DFT results

Mg3SnTe2I4 (R-3m) by r2SCAN+rVV10 → volumetric mass density 4.87 g cm⁻³, energy relative to the most stable decomposition products 32 meV per atom, cohesive energy 2.94 eV atom⁻¹
TlPr23As8O48 (P1) by HSE06 hybrid DFT (remark: 4f levels left out) → calculated electronic band gap 3.5 eV
Nb8W7Si3B6 (I4/mcm) by r2SCAN meta-GGA → incompressibility 271 GPa
Co15RuAl15B (Cm) by r2SCAN meta-GGA → magnetization M 0.0 μB/atom
Sb4TeSe5 (P2_1/c) by r2SCAN+rVV10 → formation energy per atom -0.2 eV atom⁻¹
Sc3Fe5Co (10-10) surface (P-3m1) by r2SCAN meta-GGA → E_surf 2.2 J m-2
HfZrCo2Al8Sb4 (I4/mmm), treated as non-magnetic by r2SCAN meta-GGA → volume per atom 20 Å^3/atom
GdSb8(BF3)2(BF4)5F38 (Cm) by r2SCAN+rVV10 (remark: the magnetic order is undecided) → highest magnetic moment on any atom 6.87 μ_B, volume magnetization μ0M 0.08 T, energy of the lowest non-ferromagnetic order relative to the ferromagnetic state 0.0 meV per magnetic atom